First-principles data

H-covered Si(001)-2×1, reaction BCl3(g) + H* → BCl2* + HCl(g) (exchange with a surface group; the two bonds swap partners) at a surface Ge atom next to Si, 2.36 nm² cell by transition-state theory on HSE06-D3(BJ)//r2SCAN+rVV10 (remark: not checked against measurements) -> log10 of the gas-surface reaction rate in s⁻¹ per free site at a reactant gas pressure of 1 Torr and 400 °C -5.7, log10 of the gas-surface reaction rate in s⁻¹ per free site at a reactant gas pressure of 1 Torr and 600 °C -3.8, log10 of the gas-surface reaction rate in s⁻¹ per free site at a reactant gas pressure of 1 Torr and 800 °C -2.5, log10 of the gas-surface reaction rate in s⁻¹ per free site at a reactant gas pressure of 1 Torr and 1000 °C -1.6, common logarithm of the rate constant in s⁻¹ for the adsorbed reactant to cross the barrier at 400 °C 2.5, common logarithm of the rate constant in s⁻¹ for the adsorbed reactant to cross the barrier at 600 °C 4.8
hydroxylated α-quartz SiO₂(0001) surface with a geminal silanol density of 9.7 OH/nm², etch step (*O)SiF3 + CF2(g) → SiF3-CF2-*O (CF2 inserting into the Si-O back bond; once the site has reacted with 1 HF), 1.44 nm² supercell by transition-state theory on HSE06-D3(BJ)//r2SCAN+rVV10 (remark: r2SCAN+rVV10 missed its lab check on barriers; a higher saddle may lie on the way) -> log10 of the rate of passing over the activation barrier in s⁻¹ per available site, gas reactant at 1 Torr, 25 °C -21.0, log10 of the rate of passing over the activation barrier in s⁻¹ per available site, gas reactant at 1 Torr, 250 °C -12.3, log10 of the rate of passing over the activation barrier in s⁻¹ per available site, gas reactant at 1 Torr, 600 °C -7.5, lg(k/s⁻¹) at 25 °C, reactant already adsorbed -15.7, lg(k/s⁻¹) at 250 °C, reactant already adsorbed -4.9, lg(k/s⁻¹) at 600 °C, reactant already adsorbed 0.8
Ge(111), with one H on each top Ge atom, etch step (*Ge)SiI3 + I2(g) → *GeI + SiI4(g) (I2 breaking the last Si-Ge back bond), 1.25 nm² cell by transition-state theory on HSE06-D3(BJ)//r2SCAN+rVV10 with a ωB97M-V cluster correction (remark: r2SCAN+rVV10 missed its lab check on barriers; a lower path may exist) -> log₁₀[r(1 Torr, 25 °C)/s⁻¹] for reaction from the gas phase (r per free site) -25.5, log₁₀[r(1 Torr, 250 °C)/s⁻¹] for reaction from the gas phase (r per free site) -13.7, log₁₀[r(1 Torr, 600 °C)/s⁻¹] for reaction from the gas phase (r per free site) -7.3, log10 of the rate constant in s⁻¹ for passage from the adsorbed state through the TS at 25 °C -23.8, log10 of the rate constant in s⁻¹ for passage from the adsorbed state through the TS at 250 °C -8.2, log10 of the rate constant in s⁻¹ for passage from the adsorbed state through the TS at 600 °C 0.1
otherwise H-covered Si(001)-2×1 with unrebonded SB steps, reaction SiHCl3(g) → SiCl3* + H* (dissociative adsorption) at two neighbouring atoms of a step's edge (bare Si and bare Si), 4.73 nm² cell by transition-state theory on RPBE//r2SCAN+rVV10 (remark: r2SCAN+rVV10 missed its lab check on barriers; a spin crossing wasn't calculated; its electronic state is in doubt) -> log10 of the gas-surface reaction rate in s⁻¹ per free site at a reactant gas pressure of 1 Torr and 400 °C -5.4, log10 of the gas-surface reaction rate in s⁻¹ per free site at a reactant gas pressure of 1 Torr and 600 °C -3.7, log10 of the gas-surface reaction rate in s⁻¹ per free site at a reactant gas pressure of 1 Torr and 800 °C -2.6, log10 of the gas-surface reaction rate in s⁻¹ per free site at a reactant gas pressure of 1 Torr and 1000 °C -1.8